First-principles data

formula; symmetry; case; experimental value; theory; remark; result
ordered YCuGe₀.₅Sn₀.₅; P-6m2, #187; -; -; DFT-PBEsol; -; "crystal density 6.920 g/cm3; mean NN distance 2.680 Å; cell length a 4.314 Å; lattice parameter c 7.389 Å; Y-site bond length averaged over the 12 nearest neighbours 3.101 Å"
Heusler MnCo₂Ti; -; -; -; DFT (r2SCAN); doubtful; "crystal density 7.327 g/cm3; mean NN distance 2.532 Å; cell length a 5.848 Å; Ti-site bond length averaged over the 8 nearest neighbours 2.532 Å"
WRu₂Ir; P4/mmm, #123; -; -; DFT (r2SCAN); -; "crystal density 16.91 g/cm3; mean NN distance 2.716 Å; cell length a 3.847 Å; lattice parameter c 3.836 Å; Ir-site bond length averaged over the 12 nearest neighbours 2.718 Å"
SrLa₂AlC; P4/mmm, #123; -; -; DFT (r2SCAN); -; "crystal density 4.636 g/cm3; mean NN distance 2.827 Å; cell length a 5.181 Å; lattice parameter c 5.397 Å; C-site bond length averaged over the 6 nearest neighbours 2.626 Å"
Ru₇Pd; Im-3m, #229; -; -; DFT (r2SCAN); -; "crystal density 12.02 g/cm3; mean NN distance 2.633 Å; cell length a 6.080 Å; Ru-site bond length averaged over the 8 nearest neighbours 2.633 Å"
ordered Sc₀.₅In₀.₂₅Ga₀.₂₅N; P2/m, #10; -; -; DFT-PBEsol; -; "crystal density 6.178 g/cm3; mean NN distance 2.209 Å; cell length a 5.372 Å; b 3.187 Å; lattice parameter c 5.513 Å; lattice angle β of the conventional cell 109.8 °"
YHfIr₂; P4/mmm, #123; -; -; DFT-PBEsol; -; "crystal density 14.82 g/cm3; mean NN distance 2.827 Å; cell length a 3.190 Å; lattice parameter c 7.179 Å; Y-site bond length averaged over the 14 nearest neighbours 3.141 Å"
Pb₂HgSeTe₂; Imm2, #44; -; -; DFT (r2SCAN); -; "crystal density 8.489 g/cm3; mean NN distance 3.074 Å; cell length a 4.476 Å; b 6.268 Å; lattice parameter c 13.23 Å; Hg-site bond length averaged over the 6 nearest neighbours 3.075 Å"
CuAlSnS4; I-4; -; CuAlSnS4 (spinel, Fd-3m): density = 4.171 g/cm³ (X-ray density); hybrid DFT (HSE06); -; "crystal density 3.626 g/cm3; mean NN distance 2.298 Å; cell length a 5.397 Å; lattice parameter c 10.61 Å; S-site bond length averaged over the 3 nearest neighbours 2.340 Å"
Ba₃SiO; Imma, #74; -; -; DFT (r2SCAN); -; "crystal density 4.915 g/cm3; mean NN distance 2.832 Å; cell length a 7.559 Å; b 10.77 Å; lattice parameter c 7.569 Å; mean bond length at the Ba site for 2-fold coordination 2.727 Å"
TiAgZnGa; P4mm, #99; -; -; DFT (r2SCAN); -; "crystal density 7.725 g/cm3; mean NN distance 2.757 Å; cell length a 2.869 Å; lattice parameter c 7.595 Å; Ga-site bond length averaged over the 12 nearest neighbours 2.815 Å"
MoB₂; Pmmn, #59; -; MoB2 (hexagonal, P6/mmm): density = 7.99 g/cm³ (theoretical density); DFT (r2SCAN); -; "crystal density 6.839 g/cm3; mean NN distance 1.953 Å; cell length a 2.922 Å; b 4.629 Å; lattice parameter c 4.221 Å; Mo-site bond length averaged over the 8 nearest neighbours 2.306 Å"
BaGeF₄; P4/mmm, #123; -; -; DFT-PBEsol; -; "crystal density 4.892 g/cm3; mean NN distance 2.451 Å; cell length a 4.069 Å; lattice parameter c 5.863 Å; Ge-site bond length averaged over the 8 nearest neighbours 2.421 Å"
SrCa₄Bi₂O₂; Pmm2, #25; -; -; hybrid DFT (HSE06); -; "crystal density 5.114 g/cm3; mean NN distance 2.581 Å; cell length a 4.798 Å; b 4.919 Å; lattice parameter c 9.603 Å; mean bond length at the Sr site for 2-fold coordination 2.492 Å"
ordered YCoSi₀.₇₅Ge₀.₂₅; I4mm, #107; -; -; DFT (r2SCAN); -; "crystal density 5.868 g/cm3; mean NN distance 2.515 Å; cell length a 5.530 Å; lattice parameter c 13.85 Å; mean bond length at the Si site for 4-fold coordination 2.319 Å; mean bond length at the Ge site for 4-fold coordination 2.404 Å"
RbK3Tl2I6; C2; -; -; DFT (r2SCAN); -; "crystal density 4.189 g/cm3; mean NN distance 3.523 Å; cell length a 8.730 Å; b 15.15 Å; lattice parameter c 8.726 Å; lattice angle β of the conventional cell 109.4 °"
CrTe₂; Pa-3, #205; -; -; DFT (r2SCAN); -; "crystal density 6.721 g/cm3; mean NN distance 2.776 Å; cell length a 6.721 Å; mean bond length at the Te site for 4-fold coordination 2.841 Å"
SrIn2O4; Ama2; -; -; DFT (r2SCAN); -; "crystal density 5.161 g/cm3; mean NN distance 2.094 Å; cell length a 8.930 Å; b 9.369 Å; lattice parameter c 5.865 Å; In-site bond length averaged over the 4 nearest neighbours 2.054 Å"
Sr₂MnO₃; C2/m, #12; -; -; DFT (r2SCAN); -; "crystal density 5.237 g/cm3; mean NN distance 2.137 Å; mean bond length at the Mn site for 4-fold coordination 1.948 Å"
TiTaWCu; F-43m, #216; -; -; DFT (r2SCAN); -; "crystal density 12.70 g/cm3; mean NN distance 2.725 Å; cell length a 6.292 Å; Cu-site bond length averaged over the 8 nearest neighbours 2.725 Å"
CdIn₂Te₂Se₂; C2, #5; -; -; DFT (r2SCAN); -; "crystal density 5.435 g/cm3; mean NN distance 2.683 Å; cell length a 8.630 Å; b 12.01 Å; lattice parameter c 6.166 Å; lattice angle β of the conventional cell 133.8 °"
Mg₃Zn₃HfO₈; C2/m, #12; -; -; DFT (r2SCAN); -; "crystal density 6.022 g/cm3; mean NN distance 2.103 Å; cell length a 8.586 Å; b 8.590 Å; lattice parameter c 6.057 Å; lattice angle β of the conventional cell 134.7 °"
Ta3Ni; P4/mmm; -; -; DFT (r2SCAN); -; "crystal density 15.46 g/cm3; mean NN distance 2.739 Å; cell length a 3.240 Å; lattice parameter c 6.153 Å; Ni-site bond length averaged over the 14 nearest neighbours 2.918 Å"
MgTiCuZn; F-43m, #216; ε_biax = +3% in the (110) plane; -; DFT (r2SCAN); -; "crystal density 5.313 g/cm3; mean NN distance 2.689 Å; d_min(Zn–first shell) 2.697 Å; maximum first-shell Zn–neighbour separation r_max 2.771 Å; ε_⊥ (normal to the (110) plane) -1.628 %"
La₃YO₄Br₂I₂; I4mm, #107; -; -; r2SCAN+D3(BJ); -; "crystal density 5.784 g/cm3; mean NN distance 2.640 Å; cell length a 5.755 Å; lattice parameter c 17.04 Å; mean bond length at the Y site for 4-fold coordination 2.239 Å; mean bond length at the La site for 4-fold coordination 2.387 Å"
LiGaS₂; I-42d, #122; -; LiGaS2 (Pna21): density = 2.94 g/cm³ (calculated X-ray density); DFT (r2SCAN); -; "crystal density 2.925 g/cm3; mean NN distance 2.319 Å; cell length a 5.577 Å; lattice parameter c 10.28 Å; mean bond length at the Ga site for 4-fold coordination 2.283 Å"
ordered GaP₀.₈Sb₀.₂; I-4, #82; -; -; DFT (r2SCAN); -; "crystal density 4.543 g/cm3; mean NN distance 2.389 Å; cell length a 8.820 Å; lattice parameter c 5.584 Å; Ga-site bond length averaged over the 4 nearest neighbours 2.420 Å"
SrRh₂Sb₂; P3₂21, #154; -; -; DFT (r2SCAN); -; "crystal density 7.253 g/cm3; mean NN distance 2.703 Å; cell length a 7.463 Å; lattice parameter c 7.646 Å; Sb-site bond length averaged over the 4 nearest neighbours 2.571 Å"
Nb₂Se₅; Fdd2, #43; -; -; DFT-PBEsol; -; "crystal density 4.736 g/cm3; mean NN distance 2.443 Å; cell length a 9.534 Å; b 20.70 Å; lattice parameter c 8.254 Å; average distance from the Se site to its first coordination shell 2.484 Å"
Ca₂LaS₃; P-3m1, #164; -; -; DFT-PBEsol; -; "crystal density 3.791 g/cm3; mean NN distance 2.830 Å; cell length a 4.004 Å; lattice parameter c 9.944 Å; La-site bond length averaged over the 6 nearest neighbours 2.904 Å"
Cu3Ge; I4/mmm; -; -; DFT (r2SCAN); -; "crystal density 8.839 g/cm3; mean NN distance 2.592 Å; cell length a 3.680 Å; lattice parameter c 7.304 Å; shortest Cu nearest-neighbor distance 2.592 Å"
ordered Ta₀.₅Nb₀.₅Co₃; P4/mmm, #123; -; -; DFT (r2SCAN); -; "crystal density 11.16 g/cm3; mean NN distance 2.546 Å; cell length a 3.601 Å; lattice parameter c 7.201 Å; Nb-site bond length averaged over the 12 nearest neighbours 2.546 Å"